Computed values

At the r2SCAN meta-GGA level, the 151Eu Mössbauer effect in Cu2 Eu1 Nb1 O8 Sr2 in I4/mcm, tetragonal shows a δ(Eu) relative to EuF3 of 0.4 mm/s.

At the r2SCAN+rVV10 level, the 151Eu Mössbauer effect in cubic perovskite CsEuCl3 shows a δ(Eu) relative to EuF3 of -13.1 mm/s and a Eu quadrupole coupling constant of 0.00 mm/s.

According to r2SCAN meta-GGA, the 151Eu Mössbauer effect in Eu1 Na1 O4 V1 in Cmcm, orthorhombic has a δ(Eu) relative to EuF3 of -9.5 mm/s, a Eu quadrupole coupling constant of 7.82 mm/s, a Vzz(Eu) of 6.22 ×10²¹ V/m² and an EFG asymmetry parameter η at the Eu site of 0.12.

At the r2SCAN meta-GGA level, the 151Eu Mössbauer effect in Eu2 Ni1 O5 Ra1 in Immm, orthorhombic shows a δ(Eu) relative to EuF3 of 1.0 mm/s.

At the r2SCAN meta-GGA level, the 151Eu Mössbauer effect in As1 Eu1 H1 O4 in P2/c, monoclinic shows a δ(Eu) relative to EuF3 of -14.0 mm/s, a Eu quadrupole coupling constant of 11.16 mm/s, a Vzz(Eu) of 8.88 ×10²¹ V/m² and an EFG asymmetry parameter η at the Eu site of 0.54.

According to r2SCAN meta-GGA, the 151Eu Mössbauer effect in Am1 Cr1 Eu1 O6 Sn1 in F-43m, cubic has a δ(Eu) relative to EuF3 of -9.8 mm/s, a Eu quadrupole coupling constant of 0.14 mm/s, a Vzz(Eu) of 0.114 ×10²¹ V/m² and an EFG asymmetry parameter η at the Eu site of 0.00.

At the r2SCAN+rVV10 level, the 151Eu Mössbauer effect in Cs1 Eu1 Hg1 Te3 in Cmcm, orthorhombic shows a δ(Eu) relative to EuF3 of -6.2 mm/s, a Eu quadrupole coupling constant of 3.22 mm/s, a Vzz(Eu) of 2.56 ×10²¹ V/m² and an EFG asymmetry parameter η at the Eu site of 0.83.

According to r2SCAN meta-GGA, the 151Eu Mössbauer effect in Eu1 Ni2 Sb2 in I4/mmm, tetragonal has a δ(Eu) relative to EuF3 of -10.9 mm/s, a Eu quadrupole coupling constant of -3.06 mm/s, a Vzz(Eu) of -2.44 ×10²¹ V/m² and an EFG asymmetry parameter η at the Eu site of 0.00.